Computed values

## g-C3N4 (space group P-6m2)
an optimally tuned hybrid (PBE-based) results
min. direct gap minus E_g (optimally tuned hybrid DFT): 0.00 eV
tuned short-range exact-exchange mixing parameter: 27.3 %
Wannier spread Ω of the orbital used for tuning: 0.90 Å²

## LiBF₄ (space group I4̄, #82)
r2SCAN+rVV10 results
largest squared coupling factor of the longitudinal thickness mode: 10.8 %
maximum longitudinal piezoelectric stress coefficient: 0.18 C m⁻²
largest transverse piezoelectric stress coefficient e31,f of a film clamped in plane: 0.25 C m⁻²
maximum energy harvesting figure of merit e31,f²/ε: 2.5 GPa
hydrostatic piezoelectric charge coefficient: 0.0 pC/N
largest squared coupling factor of the thickness-shear mode: 26.0 %

## CrTeI (space group I4₁md, #109)
r2SCAN+rVV10 results
CBM effective mass: 0.62 mₑ

## Sc₃SiS₂ (space group Immm, #71)
DFT-r2SCAN results
electrical resistivity due to phonon scattering at 300 K in the direction of highest conductivity, calculated with r²SCAN: 15.57 μΩ-cm
r2SCAN electrical resistivity anisotropy ratio (max/min): 1.21
ρ_ph(77 K) from Ziman's formula with r2SCAN: 1.57 μΩ-cm
phonon-limited (1/ρ)(dρ/dT) at T = 300 K from r2SCAN: 0.401 % per K
τ_Drude (300 K, r2SCAN): 16.0 fs
plasma energy ħω_p (r2SCAN): 4.18 eV

## BaNiP (space group P6₃/mmc, #194)
r2SCAN+rVV10, for the best-conducting or the mean polarisation results
lowest plasmon energy for the most conductive or the average polarisation: 11.57 eV

## BiSF (space group P4/nmm, #129)
G₀W₀@r2SCAN (with r2SCAN's spin-orbit coupling added) results
theoretical lowest direct energy gap at the G0W0 level including spin–orbit interaction: 2.19 eV
theoretical difference between the direct and fundamental band gaps (G0W0+SOC): 0.21 eV

## BiMg3Br3 (space group Pm-3m)
r2SCAN+rVV10 results
net magnetic moment μ: 0.0 μB/atom

## LiSrSb (space group P6̄m2, #187)
DFT (LDA) results
net magnetic moment μ: 0.0 μB/atom

## Li₅Ga₄ (space group P3̄m1, #164)
DFT-r2SCAN results
minimum plasma frequency over all directions: 4.62 eV
ω_p (maximum over directions): 5.04 eV
root mean square Fermi velocity: 9.79 10⁵ m/s
ρλ product: 21.7 10⁻¹⁶ Ω m²
ρλ figure of merit along the optimum axis: 20.0 10⁻¹⁶ Ω m²
ρλ along the worst axis: 22.7 10⁻¹⁶ Ω m²

## BaSiH₆ (space group R3̄m, #166), temperature: 600, doping: 21
a relaxation time of 10 fs in r2SCAN with spin-orbit coupling results
(S²σ)_max for electron doping (CRTA, τ = 10 fs, T = 600 K): 8.0 μW/(cm K²)
p-type power factor maximised over carrier concentration at 600 K for a 10 fs scattering time: 33.3 μW/(cm K²)

## Sc₂B (space group Pnma, #62)
DFT-r2SCAN results
D_calc: 2.95 g/cc
energy relative to competing phases: 290 meV/atom
energy of cohesion: 4.91 eV per atom

## LuAuS₂ (space group Pnma, #62)
DFT-r2SCAN results
D_calc: 7.99 g/cc
energy of cohesion: 4.87 eV per atom

## NaBaH₃ (space group R3̄c, #167)
DFT-r2SCAN results
mean atomic volume: 16 Å³ per atom

## CdTiO₃ (space group R3c, #161)
DFT-r2SCAN results
D_calc: 6.12 g/cc
energy relative to competing phases: 30 meV/atom
energy of cohesion: 5.37 eV per atom
experiment: CdTiO3 (orthorhombic, Pnma): density = 6.5 g/cm³ (298 K)

## Ba₃HfBi₅ (space group P6₃/mcm, #193)
r2SCAN+rVV10 results
net magnetic moment μ: 0.0 μB/atom

## Ca₃GeN (space group Pm3̄m, #221)
DFT-r2SCAN results
transport spin polarization (negative if minority spins dominate): -30 %
minimum plasma frequency over all directions: 2.92 eV
ω_p (maximum over directions): 2.92 eV
ρλ product: 22.0 10⁻¹⁶ Ω m²
ρλ figure of merit along the optimum axis: 22.0 10⁻¹⁶ Ω m²
ρλ along the worst axis: 22.0 10⁻¹⁶ Ω m²

## LiMgZn₃P₃ (space group Cm, #8)
DD-r2SCANH with spin-orbit coupling results
smallest vertical gap relative to the band gap E_g, both from DD-r2SCANH: 0.25 eV

## B20 RhSn
DFT-r2SCAN results
ΔE_f: -0.5 eV per atom

## ZrGeTe4 (space group Cmc21)
r2SCAN+rVV10 results
hole effective mass along the lightest in-plane direction: 0.31 mₑ
in-plane hole effective mass anisotropy (max/min): 2.7

## Rb2Cr3Se4 (space group Cm)
DFT-r2SCAN results
remark: the magnetic order is undecided
net magnetic moment μ: 0.0 μB/atom

## K2LaAu2Se2 (space group R-3m)
DFT-r2SCAN results
mean atomic volume: 31 Å³ per atom

## CaY₂Te₇ (space group Cmmm, #65)
r2SCAN+rVV10, for the best-conducting or the mean polarisation results
lowest plasmon energy for the most conductive or the average polarisation: 2.26 eV

## Cs₂(CN)(N₃) (space group Pnma, #62)
DFT-r2SCAN results
ω_max(Γ) without LO-TO splitting: 2131 cm⁻¹
Raman shift of the strongest line from 120 to 400 cm⁻¹: 147 cm⁻¹
Raman scattering efficiency of the strongest peak in the 120–400 cm⁻¹ range: 220.9 10⁻⁹ per cm and steradian
total Raman scattering efficiency in the 120–400 cm⁻¹ range (excluding LO modes): 471.3 10⁻⁹ per cm and steradian
integrated intensity of the strongest Raman peak between 120 and 400 cm⁻¹ relative to the whole spectrum: 28 %

## Li₂ZnO₂ (space group P4₂/nmc, #137)
a calculation of effective masses (r2SCAN on HSE06's structure, without spin-orbit coupling) results
effective hole mass m_h* along the direction of smallest mass: 2.29 mₑ
hole effective mass in the heaviest direction: 2.37 mₑ
VB1–VB2 splitting at the VBM: 0.00 eV
smallest vertical gap to the next band up among states near the conduction band edge: 1.48 eV
minimum splitting between the top two valence bands near the VBM: 0.00 eV